Computed values

- Se-doped 3C-SiC (F-43m) with 3.12% of the C sites substituted (1.5×10²¹ cm⁻³), regularly spaced neutral dopants, constrained to the pristine r2SCAN cell, no SO coupling: r²SCAN (remark: not checked against measurements) Fermi energy measured from the bottom of the conduction band in the dopant-free host with as many added electrons and a uniform neutralizing background 0.963 eV
- tetragonal (P42/nmc) ZrO2 with V on 6.25% of the cation sites and N on 3.12% of the anion sites, stress-free, one quasi-random Zr30V2O62N2 cell: LDA (remark: the same calculation in r2SCAN+rVV10 missed its lab check) mean static relative permittivity at constant strain 40.4, minimum principal value of the static relative permittivity tensor at fixed strain 21.7, intermediate principal value of the clamped static dielectric tensor 44.5, highest principal static k value at fixed strain 55.1
- amorphous indium-gallium oxide (1:2 In:Ga), O atom (bonded to 3 In and 1 Ga; 3.22 Å from the defect) at interstitial H (charge +1; as a hydroxyl; nearest metals Ga at 2.3 Å, In at 2.4 Å, In at 2.6 Å, Ga at 2.7 Å and In at 2.9 Å): HSE06 on r2SCAN geometries (remark: such values missed their lab check; a learned potential made the glass; the sign means little, as η is near 1) C_Q(¹⁷O) 1.60 MHz
- substitutional As on the Ga site near the As-terminated In0.5Ga0.5As(001) surface covered with Al2O3, in In0.5Ga0.5As, 5.4 Å off interface 2, lower face (001) of In0.5Ga0.5As terminated by As against Al2O3, bonded to 4 As: r²SCAN (remark: one site in one model; the same calculation in HSE06 missed its lab check) defect transition level (+1/0) above EV of In0.5Ga0.5As 0.09 eV
- alpha-arsenic selenide, Li_As, 3-fold Se-coordinated 4e site, d_avg = 2.42 Å, growth conditions minimizing the formation energy, μ_Li = -2.22 eV and μ_As = -0.34 eV with the elemental references set to zero: r2SCAN+rVV10 with HSE06 band edges (remark: not checked against measurements) defect formation energy at the valence band maximum (q = +2) 0.18 eV, defect formation energy at the valence band maximum (q = +1) 0.74 eV, defect formation energy at the valence band maximum (q = 0) 1.16 eV, defect formation energy at the valence band maximum (q = -1) 2.34 eV, defect formation energy at the valence band maximum (q = -2) 3.31 eV, defect formation energy at mid-gap 1.16 eV
- InCl3 + SiH2I2 → InCl2I + SiH2ClI (gas-phase ligand exchange): PBE0-D3(BJ)//ωB97X-D3(BJ) (remark: not checked against measurements) ΔH‡(298 K) relative to separated reactants on the singlet surface 13.4 kJ mol⁻¹
- monoclinic hafnia (P2_1/c), H_i-Ta_Hf pair, total magnetization (μB): 1 for q = +1, 0 for q = 0, metastable minimum for q = +1: HISS (remark: one charge is never the lowest (negative U); a lower electronic state was found; the host also self-traps holes; such values missed their lab check) vertical luminescence energy for valence-band hole capture, initial defect charge 0 1.12 eV
- BCl3 adsorption complex on OH-covered amorphous Ta2O5, with 4.7 OH groups/nm², non-dissociative adsorption, θ = 0.79 nm⁻²: rev-vdW-DF2//r2SCAN+rVV10 (remark: not checked against measurements; one small patch, and a learned potential made the glass; the surface is metastable, as it has a lower form) binding energy to the surface (negative if bound) -1.52 eV
- *H2O + *Cl → *HCl + *OH on the mixed Si/Ti-terminated Ti5Si3(0001) surface: r2SCAN+rVV10//rev-vdW-DF2 (remark: not checked against measurements; run without spin, with rev-vdW-DF2's change with spin added; the program warned about an electronic state) reaction energy at infinite separation of the adsorbed species 0.96 eV
- a-InGaZnO4 cooled at a rate of 3 × 10¹² K/s, O atom (bonded to 3 In; 3.28 Å from the defect) at an O vacancy holding one H (charge -1; as H on metal; the missing O was bonded to 1 In, 1 Ga and 1 Zn; nearest metals Ga at 1.6 Å, In at 1.9 Å, Zn at 1.9 Å, Ga at 3.2 Å and In at 3.5 Å): HSE06 on r2SCAN geometries (remark: such values missed their lab check; a learned potential made the glass; metals trap two of the electrons, and in HSE06 such forms are almost never as stable as charge +1; includes a lasting rearrangement of the glass) C_Q(¹⁷O) 4.79 MHz
- monoclinic ZrO2 (P21/c), Sr on Zr's site next to interstitial H, charge -1, atom: Zr with 7 O at 2.13 to 2.19 Å and 1 H at 2.31 Å, 2.3 Å from the defect: HSE06 ΔSCF on r2SCAN geometries (remark: such values missed their lab check, which had only other elements) Zr 3d binding energy shift with respect to the pristine bulk 0.02 eV
- InAlP2 (P-4m2) with Cd on 6.25% of the In sites (6.8×10²⁰ cm⁻³), ordered alloy, periodic array of neutral dopants, at the undoped r2SCAN lattice, no spin-orbit coupling: LAK on r2SCAN geometries (remark: the same calculation in HSE06 missed its lab check) free-hole optical mass m_opt 0.730 m₀, bare plasma energy 1.13 eV
- transition state of the gas-phase abstraction Ru(acac)2(CO)2 + OH → Ru(CH3C(O)CHC(CH2)O)(acac)(CO)2 + H2O, doublet path; acac: acetylacetonate: ωB97X-D3(BJ) r_C–H (breaking bond) 1.23 Å, C-H Mayer bond order (breaking bond) 0.67, forming O–H bond length 1.32 Å, Mayer's bond order for the nascent oxygen-hydrogen bond 0.36
- galena (PbS) (Fm-3m), interstitial C, with the pure elements as reservoirs: HSE (remark: a lower state may be missing; not checked against measurements) defect formation energy at mid-gap 4.67 eV, most stable charge state with the Fermi level at midgap 0.00 e, defect formation energy at the valence band maximum (q = +4) 3.41 eV, defect formation energy at the valence band maximum (q = +3) 3.69 eV, defect formation energy at the valence band maximum (q = 0) 4.67 eV, defect formation energy at the valence band maximum (q = -1) 5.30 eV
- CaF2 (Fm-3m), O on F's site next to O on F's site, charge +2, Cs but nearly C2v symmetry: r²SCAN oxygen–oxygen bond distance in the defect centre 1.223 Å, net integrated spin magnetization 2 μ_B
- amorphous InGaZnO_x (In/Ga/Zn molar ratio 1/1/4), O atom (bonded to 1 Ga and 3 Zn at 1.83 to 2.32 Å), pristine structure from quench run 5: r2SCAN with semicore states (remark: such values missed their lab check; a learned potential made the glass) C_Q(¹⁷O) -2.70 MHz
- β-silicon nitride (P6_3/m), C_Si-C_Si pair, total magnetization (μB): 1 for q = -1, 0 for q = -2, metastable minimum for q = -1: HISS (remark: one charge is never the lowest (negative U); such barriers missed their lab check, and real ones can be far lower) nonradiative hole capture barrier in the Marcus approximation, charge state -2 before capture 0.25 eV
- C on Si's site near the interface of SiO2 on 4H-SiC(11-20), 2.3 Å into the 4H-SiC from interface 1: HISS (remark: one site in one model; shallow levels aren't counted) stable charge state q at EF = EV (4H-SiC) 1 e, equilibrium defect charge with EF aligned to the bottom of the conduction band of 4H-SiC 0.00 e
- Si0.5Ge0.5(100)-(2×1) with one H per dimer atom plus 3.3 additional O per nm², recoil ejection of SiO from the surface, single trajectory, E_recoil = 14.81 eV, SiO with its bridging ligands kicked collectively along the outward normal, 3 Si–Ge + 1 O–Si bonds to the surface, Si depth 3.54 Å below the top atom, cell area 1.22 nm², 0 K: r2SCAN molecular dynamics restoring force on SiO at 6.86 fs 9.80 eV/Å, restoring force on SiO at 14.94 fs 5.05 eV/Å, restoring force on SiO at 23.72 fs 2.57 eV/Å, restoring force on SiO at 34.13 fs 1.51 eV/Å, restoring force on SiO at 46.13 fs 0.76 eV/Å, restoring force on SiO at 56.53 fs 0.13 eV/Å
- reaction CH3OH* → CH3* + OH* on Mo(110) precovered with 1.1 PhMe per nm², lateral cell area: 1.75 nm²: rev-vdW-DF2 (remark: not checked against measurements) reaction energy at infinite separation of the adsorbed species -1.97 eV
- the gas-phase dissociative ionization e⁻ + Sc(NH2)(NEtMe)2 → Sc(NEtMe)2 + NH2⁺ + 2 e⁻: r2SCAN-D4//ωB97X-D3(BJ) (remark: not checked against measurements) 0 K thermochemical threshold energy 15.21 eV
- platinum dialuminide (Fm-3m), free-standing (110) slab, 2.92 nm thick,, 14 atomic layers thick, [1-10] transport at 300 K, states projected onto atom-centered spheres: r²SCAN relative surface-state contribution to the ballistic conductance (states with over 75% weight within 5 Å of the surface) 3 %
- SiHBr2* on the Si-terminated hexagonal MoSi2(10-11) surface: rev-vdW-DF2 (remark: the surface itself rearranges; a bond is so stretched that an adsorbate may be little more than its pieces; some starts fell apart, so it may be short-lived) minimum bond length from adsorbed-species bromine to surface molybdenum 2.75 Å, d_Si–H of the adsorbed species 1.50 Å, d_Si–Br of the adsorbed species 2.29 Å
- clean ZrN(100) surface after uptake of 1.2 I atoms/nm², A = 0.84 nm² per surface cell: r2SCAN+rVV10 average Bader charge on added I atoms coordinated to 1 Zr -0.72 e, average I–Zr distance for added I with 1 bonded Zr neighbours 2.908 Å
- adsorbate-free Cu(111), one impact of a neutral 35 eV Ar atom, θi = 0°, aim point 0.1 Å off the centre of the largest gap between the top atoms, impact parameters 1.36 Å and 1.47 Å to two Cu atoms at the top, T = 0 K: r2SCAN molecular dynamics (remark: not checked against measurements; one trajectory, not a mean) number of unhealed bond breaks in the slab 0.00
- equiatomic iron-cobalt (Pm-3m), under (110)[1-11] shear, all other stress components relaxed: GGA-PBEsol minimum eigenvalue of the acoustic tensor at 14% shear strain 18.9 GPa
- amorphous SiO2 terminated by -OSi(CH₃)₃ at 2.1 nm⁻² and -OH at 2.1 nm⁻², etch step (*O)3Si(OSi(CH3)3) + HF(g) + NH3(g) → (*O)3SiF + NH3(g) + Si(CH3)3(OH)(g) (HF replacing OSi(CH3)3, with NH3 as the proton's relay), Si center with Si-O distances of 1.59, 1.61, 1.65 and 1.65 Å before reaction, 1.59 Å bond cleaved, 1.45 nm² simulation cell: RPBE//r2SCAN+rVV10 (remark: r2SCAN+rVV10 missed its lab check on barriers; one patch of a glass that a learned potential made; one site of one small amorphous model; the saddle covers only part of the step) E_act (from an intermediate) 1.42 eV, TS energy relative to isolated reactants 0.76 eV, reverse activation energy relative to the adsorbed products 1.27 eV, overall Ea (max. rise from any state to a later one, incl. desorption) 1.42 eV
- unmodified WO3(001) in the monoclinic phase, ordered monolayer of the carboxylic acid C7H5F9O2 (R-COOH → RCOO* + H*, R = 1H,1H,2H,2H-perfluorohexyl, H* on a surface anion): r2SCAN+rVV10 on rev-vdW-DF2 geometries (remark: this kind of calculation missed its lab check; at one density or more, protons moved, so the layer isn't quite the equation's product) grafting density σ with the lower energy per molecule (tested at 1.84 and 3.69) 3.69 molecules/nm²
- aluminum nitride, Si_Al-Sc_Al pair, charge 0, spin 1/2, about C1 symmetry, nucleus: Al with 4 N at 1.87 to 1.94 Å, 2.97 Å from the atom with the most spin: HSE (remark: the isotropic part lacks core polarization) ²⁷Al isotropic hyperfine coupling constant 0.25 MHz, axial part b of the aluminum-27 hyperfine interaction (A∥ = A_iso + 2b) 6.54 MHz
- gaseous La(NH2)2, name: diamidolanthanum: binary-encounter-Bethe (BEB) theory on G0W0 levels//ωB97X-D3(BJ) (remark: not checked against measurements) total electron ionization cross section at 50 eV 13.4 Å², total electron ionization cross section at 70 eV 13.4 Å², total electron ionization cross section at 100 eV 12.6 Å², total electron ionization cross section at 200 eV 9.59 Å², total electron ionization cross section at 500 eV 5.48 Å², total electron ionization cross section at 1000 eV 3.28 Å²
- the gas-phase dissociative ionization e⁻ + Mo(NMe2)3 → Mo(NMe2)2 + NMe2⁺ (rearranged) + 2 e⁻: ωB97M-V//ωB97X-D3(BJ) (remark: not checked against measurements) 0 K thermochemical threshold energy 8.90 eV
- [Ni(H2O2)(O2)(H2O)4]⁺ in aqueous solution, octahedral, quartet, ligand bound by 1 O and 1 OH, protonated at O and coordinated O; ligand, in any protonation state: peroxide: B3LYP-D4/C-PCM with no outer waters (remark: a ligand is largely a radical, so the oxidation state is only formal) Ni–O(ligand) distance 2.048 Å, bond length from Ni to the ligand's OH 2.119 Å, shortest Ni–OH2 bond length 2.079 Å, Ni–H2O bond length (max) 2.099 Å